DFT results

formula & space group & case & method & remark & result & expt. \\
\hline
CuTi & - & (001) slab, thickness ≈ 12 Å & PW91 & - & vacuum work function 4.15 eV & - \\
AlAs$_{2}$Ga$_{3}$N$_{2}$ & Fmm2, No. 42 & - & DFT-PBE & - & mean atomic volume 17.2 Å^3/atom & - \\
C$_{2}$HfTi & R-3m, No. 166 & phosphorus incorporated on the carbon sublattice, 1 out of 14 & DFT (r2SCAN) & - & energy of substitution 0.57 eV & - \\
CsCl-type CoSi & - & iridium incorporated on the cobalt sublattice, 1 out of 16 & rSCAN & - & DOS near E$_{F}$ (about ±0.4 eV) 0.319 states/eV per atom; spin polarisation in the vicinity of the Fermi level -25.52 %; total spin moment per cell 14.95 μB; largest local spin magnetic moment μ$_{spin}$ 1.060 μB & - \\
(0 1 0) Al$_{3}$GaP$_{4}$ surface & Cm, No. 8 & d$_{slab}$ = 7.7 Å & DFT-PBEsol & - & ⟨d$_{NN}$⟩ 2.324 Å; z$_{max}$ − z$_{min}$ of the slab's atomic positions 6.184 Å; smallest interatomic separation 2.295 Å & - \\
WMo2S6 & Cm & sheet, 2 layers & DFT (LDA) & doubtful & IP 5.68 eV & - \\
(0 0 1) C49 Ge$_{2}$Hf surface & - & d$_{slab}$ = 9.4 Å & DFT-PBE & doubtful: it includes the strain energy of another functional's geometry & surface energy γ 1.08 J m⁻² & - \\
hexagonal diamond Sn & P63/mmc & (0001) surface, 7.6 Å film, hydrogen-capped & DFT-PBE & - & IP 4.59 eV & - \\
BiSbSeTe$_{2}$ & P-1, No. 2 & neutral selenium-on-bismuth antisite, relative to the pure elements, supercell of 30 atoms & PBE+D3(BJ) & doubtful & defect formation enthalpy ΔH$_{f}$ 1.46 eV & - \\
PtS$_{2}$ & P-3m1, No. 164 & 2D slab, 4-layer-thick film & hybrid DFT (HSE06) & - & electron affinity (EA) 4.84 eV & - \\
Al$_{3}$GaIn$_{2}$P$_{6}$ & P31m, No. 157 & - & GFN1-xTB (tight binding) & - & bulk modulus K 70 GPa & - \\
hexagonal CuS & - & - & DFT-PBE & - & a-axis lattice constant 3.809 Å; lattice constant c 16.50 Å & a = 3.794, c = 16.332 Å (hP12) \\
Cs2SnI6 & Fm-3m & (111) surface, 13.9 Å film & AM05 & doubtful: it includes the strain energy of another functional's geometry & surface energy γ 0.06 J m⁻² & - \\
BaO$_{6}$SrTi$_{2}$ & I4mm, No. 107 & - & DFT-PBE & doubtful & m$_{h}$* (harmonic average over directions) 1.249 m₀ & - \\
Sc3TiN4 & Pm-3m & - & PET-OMat-S (machine-learned potential) & - & transverse elastic wave velocity in the polycrystal 6.035 km/s; θ$_{D}$^el 891.2 K & - \\
O$_{5}$Pb$_{2}$STi$_{2}$ & Amm2, No. 38 & - & DFT-PBE & doubtful & effective mass of electrons 1.02 m₀ & - \\